## C₃LuTbW₂ (Cm, monoclinic)
r2SCAN meta-GGA results
atomic volume: 14.4 A^3/atom

## Al₅CuHf₂ (P4/mmm, tetragonal)
r2SCAN meta-GGA results
net magnetic moment μ: 0.00 μ_B/atom

## MgAsH (Ama2)
r2SCAN meta-GGA results
ρ: 2.88 g/cm³
energy relative to competing phases: 81 meV per atom
energy of cohesion: 2.67 eV atom⁻¹

## AcBO₃ (P2₁/m, monoclinic)
r2SCAN meta-GGA results
atomic volume: 14.0 A^3/atom

## LiPSe2 (Pc)
r2SCAN meta-GGA results
maximum eigenvalue of the hole effective-mass tensor: 15.69 m_e
separation ΔE between the top valence band and the next lower band at the hole band edge: 0.27 eV
smallest splitting between the lowest and next conduction bands near the conduction band minimum: 0.04 eV
minimum splitting between the top two valence bands near the VBM: 0.19 eV
mean effective mass m* of the heavier charge carrier: 0.73 m_e

## AgAlAs₂Cs₂ (Ibam, orthorhombic)
r2SCAN meta-GGA results
E_form: -0.56 eV atom⁻¹

## HfN₂Th (R-3m, rhombohedral)
r2SCAN meta-GGA results
minimum plasma energy over polarizations: 4.17 eV
total solar absorptance of a smooth, flat surface: 32 %
plasmonic quality factor −ε_1/ε_2 at 633 nm: 1.77
reflectivity R(λ = 633 nm): 78 %
T_vis (daylight, 10 nm thick film): 58 %
reflectivity difference ΔR between polarisations at λ = 633 nm: 5 points

## Cs2PtAt6 (I4/mmm)
HSE06 with spin-orbit coupling results
energy gap E_g from HSE06 with spin-orbit interaction: 0.00 eV
E_inv (HSE06, negative for inverted bands): 0.38 eV
topologically nontrivial band gap calculated with HSE06: 0.00 eV

## HInSe₂ (Cmc2₁, orthorhombic)
r2SCAN with independent particles and vdW-DF-cx's gap results
ion-clamped dielectric constant within the independent-particle approximation (IPA): 7.72
spread of the absorption onset energy E_onset between polarisations: 0.37 eV

## I₂InK (R-3m, rhombohedral)
r2SCAN meta-GGA results
atomic volume: 44.0 A^3/atom

## ordered Ga₀.₅Al₀.₅Cl₂ (Pnna, orthorhombic)
r2SCAN meta-GGA results
calculated bandgap: 4.79 eV

## Ac₂AlCoO₆ (Fm-3m, cubic), temperature: 300
Boltzmann equation in PET-MAD, on a structure that the potential relaxed and DFT didn't results
MLIP-BTE fraction of phonon thermal conductivity arising from intermode tunneling at room temperature: 7 %
Γ_4ph/Γ_total of heat-carrying modes (300 K, BTE, ML potential): 6 %
Λ at κ_cum/κ_L = 0.5 (MLP-based phonon BTE, 300 K): 15.8 nm

## ZrHg3 (Pm-3m)
r2SCAN meta-GGA results
ρ: 13.43 g/cm³
energy of cohesion: 1.89 eV atom⁻¹
total DOS at the Fermi energy: 0.805 per eV per atom

## AgCu₄Ti (F-43m, cubic)
linear response in PBEsol results
total EPC strength: 0.65

## PbTeO3 (R3c)
r2SCAN meta-GGA results
net magnetic moment μ: 0.00 μ_B/atom

## calcium thiocyanate (C2/c, monoclinic), gap: own, wavelength: 589, thickness: 500
r2SCAN with independent particles and r2SCAN's gap, at long wavelengths results
n(0) (IPA): 2.07
Δn(ω→0) in the IPA: 0.571

## Nb₂Sb₃Sn (Fmm2, orthorhombic)
phonons alone in PBEsol, at 300 K results
electronic mean free path ℓ at room temperature: 4.8 nm

## H₂LiNi (P4/mmm, tetragonal)
r2SCAN meta-GGA results
E_form: -0.24 eV atom⁻¹

## AlNaTe₂ (C2/c, monoclinic)
r2SCAN+rVV10 results
calculated bandgap: 2.00 eV

## Be₂F₆KLi (I4₁/a, tetragonal)
r2SCAN, on the structure from r2SCAN+rVV10, of the electrons alone, at long wavelengths results
index of refraction computed with r²SCAN: 1.334
Δn (r2SCAN): 0.004

## LuScPtAu (F-43m)
r2SCAN meta-GGA results
net magnetic moment μ: 0.00 μ_B/atom

## C₃MgZr₄ (R-3m, rhombohedral)
DFT (PBEsol) results
resistivity anisotropy ρ_max/ρ_min: 1.95
phonon-limited resistivity along the most conductive direction at room temperature: 23.21 μΩ-cm
square-wire resistivity ρ (w = 8 nm, T = 300 K): 51.1 μΩ-cm
electron mean free time in the Drude model at room temperature: 28.4 fs
PBEsol plasma energy: 2.49 eV
phonon-limited electrical resistivity at 77 K from the Ziman formula: 2.20 μΩ-cm

## FO₃PPb (P3₁, trigonal)
r2SCAN meta-GGA results
ρ: 4.68 g/cm³
energy relative to competing phases: 31 meV per atom
energy of cohesion: 4.86 eV atom⁻¹

## Cd₃Ge₄O₁₂Zn (R-3, rhombohedral)
r2SCAN meta-GGA results
maximum eigenvalue of the hole effective-mass tensor: 9.66 m_e
separation ΔE between the top valence band and the next lower band at the hole band edge: 0.06 eV
smallest splitting between the lowest and next conduction bands near the conduction band minimum: 0.73 eV
minimum splitting between the top two valence bands near the VBM: 0.00 eV
energy separation between the CBM and the opposite-spin conduction band edge: 0.00 eV
depth of the highest opposite-spin valence state below the valence band maximum: 0.00 eV